DFT results

r2SCAN meta-GGA predicts that the As-vacancy pair (AsGa–VGa) in As1 Ga1 (total magnetization (μB): 2 for q = +1, 1 for q = 0) (remark: the same atoms are lower as another defect; the spin is unsure; depends on the cell's size; such energies were too low in their lab check) has a vertical emission energy for radiative electron capture at charge state +1 of 0.86 eV and a vertical valence-band-to-defect transition energy, initial charge +1 of 0.10 eV.